Computed values

According to r²SCAN, CaTi3N4 (P63/mmc, #194) has a modulus of rigidity of 166 GPa and a Young's modulus (Y) of 405 GPa.
At the r²SCAN level, W3Mo2Te6S4 (P1, #1) shows a modulus of rigidity of 19 GPa and a Young's modulus (Y) of 47 GPa.
According to r2SCAN+rVV10, MgZn2As2 (P-3m1, #164) has a modulus of rigidity of 37 GPa and a Young's modulus (Y) of 96 GPa.
At the r2SCAN+U level, Cu3NiO4 (C2/m, #12) shows a modulus of rigidity of 34 GPa and a Young's modulus (Y) of 95 GPa.
At the r2SCAN+rVV10 level, RbK2AgAl4O8 (P212121, #19) shows a modulus of rigidity of 41 GPa and a Young's modulus (Y) of 107 GPa.
According to r²SCAN, TaFe2Ru9Ga6 (P-31m, #162) has a modulus of rigidity of 112 GPa and a Young's modulus (Y) of 289 GPa.
At the GGA-PBEsol level, NaNbO3 (R3c, #161) shows a modulus of rigidity of 52 GPa and a Young's modulus (Y) of 136 GPa.
According to r²SCAN, Ba3Sc2IrO9 (P-3m1) has a modulus of rigidity of 85 GPa and a Young's modulus (Y) of 212 GPa.
According to r²SCAN, BiMg2SbO6 (R3) has a modulus of rigidity of 69 GPa and a Young's modulus (Y) of 176 GPa.
According to r²SCAN, M-LiTa3O8 has a modulus of rigidity of 69 GPa and a Young's modulus (Y) of 174 GPa.
According to r²SCAN, V2GeSi3 (P4mm) has a modulus of rigidity of 132 GPa and a Young's modulus (Y) of 315 GPa.
According to r²SCAN, Mn3Co3Sb4Te2 (P-3m1, #164) has a modulus of rigidity of 38 GPa and a Young's modulus (Y) of 98 GPa.
According to r²SCAN, Ta2WRu (Fm-3m, #225) has a modulus of rigidity of 130 GPa and a Young's modulus (Y) of 335 GPa.
According to r²SCAN, La3ScAlS7 (P63, #173) has a modulus of rigidity of 27 GPa and a Young's modulus (Y) of 69 GPa.
According to r²SCAN, KNaLaAg(BO3)2 (P21/c, #14) has a modulus of rigidity of 27 GPa and a Young's modulus (Y) of 71 GPa.
According to r²SCAN, Cu2CdO4 (I41/a, #88) has a modulus of rigidity of 56 GPa and a Young's modulus (Y) of 150 GPa.